First-principles data

Task: estimate the r2SCAN+rVV10 result for Fm-3m K2SiF6(110) on I-42d CuGaSe2(110).
Answer: ideal work of separation 0.233 J/m2, minimum interfacial distance 2.15 angstrom and interfacial dipole energy -0.675 eV

Task: estimate the r2SCAN+rVV10 with HSE06 band edges result for Fm-3m Ag(111) on P-3m1 SnS2(0001) (remark: this method failed a lab check: a barrier's change between two metals on one substrate).
Answer: φ_Bn 0.210 eV and φ_Bp 2.07 eV

Task: estimate the r2SCAN+rVV10 result for P63/mmc Mg(0001) on Im-3m Fe(111).
Answer: ideal work of separation 2.55 J/m2, minimum interfacial distance 2.58 angstrom and junction contact potential 0.0137 eV

Task: estimate the r2SCAN+rVV10 with HSE06 band edges result for SiO2(110) [I-42d] on hexagonal BN(0001), coincidence cell 2.
Answer: ΔE_v (SiO2 relative to BN) -2.95 eV and ΔE_c (SiO2 relative to BN) -0.641 eV